First-principles data

We ran PBE on α-quartz silica and found that its magnetic moment is 0.0 μB/atom. We ran r2SCAN on L12 Ni$_3$Pt (space group Pm$\bar{3}$m) and found that its magnetic moment is 0.7 μB/atom. In experiments on it, the saturation moment per atom is 0.415 μB (Cu3Au type, 0 K, ordered state). We ran r2SCAN on CaLa$_2$ZrO$_6$ (calcium lanthanum zirconium oxide) (space group P2$_1$) and found that its magnetic moment is 0.0 μB/atom. When intermetallic Cs$_2$TlBi (space group Fm$\bar{3}$m) is calculated with r2SCAN+rVV10, the magnetic moment is 0.0 μB/atom. When TlZnF3 (space group Pm-3m) is calculated with r2SCAN+rVV10, the magnetic moment is 0.0 μB/atom. We ran r2SCAN on hexagonal gallium nitride and found that its magnetic moment is 0.0 μB/atom. We ran PBE on V$_3$B$_4$C (space group R$\bar{3}$m) and found that its magnetic moment is 0.0 μB/atom. When Pa$_2$RuSi$_3$ (protactinium ruthenium silicide) (space group P6/mmm) is calculated with r2SCAN, the magnetic moment is 0.0 μB/atom. When NaVWCl$_6$ (sodium vanadium tungsten chloride) (space group P$\bar{3}$1c) is calculated with r2SCAN+U+rVV10, the magnetic moment is 0.0 μB/atom. When intermetallic Cs$_2$PtAu$_2$ (space group I4/mmm) is calculated with r2SCAN, the magnetic moment is 0.0 μB/atom. When LiMnCrO$_4$ (lithium manganese chromium oxide) (space group Imma) is calculated with r2SCAN, the magnetic moment is 0.0 μB/atom. We ran r2SCAN+rVV10 on B$_2$P$_3$ (space group Cm) and found that its magnetic moment is 0.0 μB/atom. We ran r2SCAN on KAgZn$_2$F$_6$ (potassium silver zinc fluoride) (space group P4/mmm) and found that its magnetic moment is 0.0 μB/atom. We ran r2SCAN+rVV10 on LiNbN$_2$ (lithium niobium nitride) (space group I4$_1$/amd) and found that its magnetic moment is 0.0 μB/atom. When TiRuP (titanium ruthenium phosphide) (space group P$\bar{6}$2m) is calculated with r2SCAN, the magnetic moment is 0.0 μB/atom. When LaAcS$_3$ (lanthanum actinium sulfide) (space group Pnma) is calculated with r2SCAN+rVV10, the magnetic moment is 0.0 μB/atom. We ran HSE06 on BaMg$_2$Sb$_2$ (barium magnesium antimonide) (space group P$\bar{3}$m1) and found that its magnetic moment is 0.0 μB/atom. When CsCuSe$_4$ (cesium copper selenide) (space group P$\bar{1}$) is calculated with r2SCAN, the magnetic moment is 0.0 μB/atom. When Cs$_2$Pu$_2$O$_7$ (cesium plutonium oxide) (space group I4/mmm) is calculated with r2SCAN, the magnetic moment is 0.0 μB/atom. We ran r2SCAN on Sb2Te2O11 (space group C2/c) and found that its magnetic moment is 0.0 μB/atom. We ran PBE on Y6RhTe2 (space group P-62m) and found that its magnetic moment is 0.0 μB/atom. When KTaMoO$_6$ (potassium tantalum molybdenum oxide) (space group R3) is calculated with r2SCAN, the magnetic moment is 0.0 μB/atom. We ran r2SCAN on NbMo$_2$Co$_2$B$_5$ (niobium molybdenum cobalt boride) (space group Cmcm) and found that its magnetic moment is 0.0 μB/atom. We ran r2SCAN on Ti$_4$TaP$_5$ (titanium tantalum phosphide) (space group P$\bar{6}$m2) and found that its magnetic moment is 0.0 μB/atom.